Calculated properties

According to rev-vdW-DF2, MoTeSe (P31c) has a volume of 23.8 Å³ per atom.